Calculated properties

Crystal  Symmetry  Method  ρ [g/cm³]  Mean nearest-neighbour distance [Å]  Lattice parameter a [Å]  b [Å]  Cell parameter along the c axis [Å]  Mean nearest-neighbour (NN) distance of aluminum for a coordination number of 4 [Å]
Al$_5$P$_2$Sb$_3$  Imm2  r²SCAN  3.658  2.471  4.164  20.81  5.892  2.556